{"formula": "Pt2Ge", "sg": "P63/mmc", "xc": "DFT-PBEsol", "cell length a [angstrom]": 4.200, "unit-cell parameter c [angstrom]": 6.011, "volumetric mass density [g/cm³]": 16.74, "average nearest-neighbor distance [angstrom]": 2.567, "d_min(Ge–first shell) [angstrom]": 2.425, "longest Ge bond length in the first coordination shell [angstrom]": 2.425}